PdFePt2Ni4 [Pmmm]; LDA; E_f -0.08 eV/atom
Cu2GaScO4 [P-3m1]; MACE-MPA-0 (machine-learned potential); E_f -1.97 eV/atom
GaAlNSb [R3m]; rev-vdW-DF2; E_f -0.16 eV/atom
PtAl4 [I4/m]; MACE-MPA-0 (machine-learned potential); E_f -0.36 eV/atom
Bi2TaPO8 [Cm]; MACE-MPA-0 (machine-learned potential); E_f -2.02 eV/atom
PbGe7 [Pmm2]; PET-MAD-S 1.6 (machine-learned potential); E_f 0.11 eV/atom
AlIn2GaAs2Sb2 [Pmm2]; PBEsol+D3(BJ) (remark: doubtful: it includes the strain energy of another functional's geometry); E_f -0.09 eV/atom
In4Ga3P7 [R3m]; PBE; E_f -0.28 eV/atom
Pb5C3Ge2 [P3m1]; PBEsol (remark: doubtful: it includes the strain energy of another functional's geometry); E_f 1.12 eV/atom
TaWMo2 [P2/m]; PET-MAD-S 1.6 (machine-learned potential); E_f -0.07 eV/atom
NaAgPdH4 [I-4m2]; LDA (remark: doubtful: it includes the strain energy of another functional's geometry); E_f -0.11 eV/atom
PbAl2TiO6 [P4/mmm]; PBEsol; E_f -2.23 eV/atom